SrCdAsH [P63mc]
functional: r2SCAN
magnitude of C$_{Q}$(H): 0.022 MHz
highest-frequency H NQR line: 0.017 MHz

Sc$_{3}$RuPd$_{2}$Ga$_{3}$ [P$\bar{6}$2m, No. 189]
functional: r2SCAN
magnitude of C$_{Q}$(Ru): 111 MHz
highest-frequency Ru NQR line: 33.2 MHz
Pd-site V$_{zz}$: 14.6 ×10²¹ V/m²
asymmetry parameter η of the Pd EFG tensor: 0.00
magnitude of C$_{Q}$(Pd): 233 MHz
highest-frequency Pd NQR line: 69.8 MHz

Sr$_{2}$Au$_{3}$Ga$_{4}$Sb [P$\bar{4}$m2, No. 115]
functional: r2SCAN
magnitude of C$_{Q}$(Sb): 308 MHz
highest-frequency Sb NQR line: 92.4 MHz

AgGa5Se4S4 [P-42m]
functional: r2SCAN
magnitude of C$_{Q}$(S): 17.9 MHz
highest-frequency S NQR line: 8.94 MHz